Simulation summary

Crystal & Symmetry & Method & Result \\
\hline
Sc3Mg2Cu3 & Immm & r²SCAN & L* value 79; a* 1; CIELAB b* 14; C* (CIELAB color) 14 \\
Mg$_{4}$PdPtSi$_{2}$ & P$\bar{6}$m2, #187 & r²SCAN & density of states at the Fermi level with spin-orbit coupling 0.24 per eV per atom \\
Mg4Ni2GaAl & P-6m2 & r²SCAN & enthalpy of formation -0.2 eV/atom \\
C$_{4}$H$_{7}$N$_{5}$O & P$\bar{1}$, #2 & r²SCAN+rVV10 & energy separation ΔE to the next valence band 0.14 eV \\
La$_{3}$Ru$_{2}$Ga$_{3}$ & C2/m, #12 & r²SCAN & enthalpy of formation -0.6 eV/atom \\
Ba2Pd2In & C2/c & r²SCAN & single-crystal elastic constant C46 3.9 GPa \\
CrSnSbO6 & P-31c & r²SCAN+SOC & magnetic anisotropy constant K 0.057 MJ/m³; magnetic anisotropy energy (MAE) 0.035 meV per magnetic atom \\
MnInMoF$_{6}$ & P$\bar{3}$1c, #163 & r²SCAN+SOC & magnetic anisotropy constant K 0.63 MJ/m³; magnetic anisotropy energy (MAE) 0.31 meV per magnetic atom; anisotropy field 2.7 T; hardness parameter κ 1.52; BH_max limit 68 kJ/m³; spin contribution to the magnetization 0.58 T \\
La$_{2}$ScTaO$_{7}$ & Imma, #74 & GW (G0W0 from r²SCAN) & calculated minimum direct band gap 5.62 eV; QP weight at the VBM 0.76; quasiparticle residue at the bottom of the conduction band 0.80; bandgap calculated with spin–orbit coupling (SOC) 5.45 eV; calculated SOC-corrected minimum direct gap 5.50 eV \\
Ac2CuAlO6 & P4/mmm & r²SCAN & enthalpy of formation -2.9 eV/atom \\
PtTi$_{3}$S$_{8}$ & R$\bar{3}$m, #166 & r²SCAN+rVV10 & single-crystal elastic constant C11 130 GPa; single-crystal elastic constant C12 27.3 GPa; single-crystal elastic constant C13 11.7 GPa; single-crystal elastic constant C33 38.8 GPa; single-crystal elastic constant C44 6.5 GPa; single-crystal elastic constant C14 1.1 GPa \\
Ag$_{5}$PdF$_{8}$ & I$\bar{4}$, #82 & r²SCAN & hole effective mass in the ab plane 7.3 m_e; m$_{h}$* along c 6.4 m_e \\